DFT results

Ti at the (20-21)[1-210] symmetric tilt grain boundary of hcp Ru (1 solute atom per 0.72 nm²) was studied in r2SCAN (remark: this method missed its lab check), where its E_seg,min (from a bulk Ru substitutional site, negative if bound) equals -0.49 eV.
Within r2SCAN, Ta at the coincidence interface of Ru(0001) with TiN(001) (substituting on the most open Ru site, one solute atom per 1.01 nm², matched at 16:11 surface cells, rotated by 4.3°, TiN strained by 3.1% and -0.2%) (remark: not checked against measurements; an idealized interface, with no sites tried inside the TiN) is found to have a segregation energy ΔE_seg from a bulk Ru substitutional site (negative if bound) of -0.51 eV.